Computed values

In-Ga-Zn oxide (amorphous, 2:1:3 metal atomic ratio), O atom (bonded to 2 In and 1 Zn at 1.88 to 2.09 Å), pristine, quenched model 7 | LAK on r2SCAN geometries (remark: such values missed their lab check; a learned potential made the glass) | nuclear quadrupole coupling constant C_Q of ¹⁷O 4.00 MHz